{"formula": "a-InGaZnO4 at a low density of 4.75 g/cm³", "case": "O atom (bonded to 2 In and 1 Zn; 3.09 Å from the defect) at an O vacancy holding one H (charge -1; as H on metal; the missing O was bonded to 2 In and 1 Ga; nearest metals Ga at 1.9 Å, In at 2.0 Å, In at 3.1 Å, Zn at 3.1 Å and In at 3.8 Å)", "xc": "r2SCAN", "remark": "not checked against measurements; a learned potential made the glass; it may ionize in a larger cell; metals trap two of the electrons, and in HSE06 such forms are almost never as stable as charge +1; without the cell's charged background, about 0.2 eV higher per unit of positive charge; with the core hole its sign may differ", "initial-state O 1s core-level shift (CLS) from the mean O binding energy in the defect-free film [eV]": -0.08, "change in the atom's initial-state O 1s binding energy on introducing the defect [eV]": 0.21}